First-principles data

We ran AM05 on CsLiWO4 (F-43m) and found that its average volume per atom is 21.5 Å3/atom.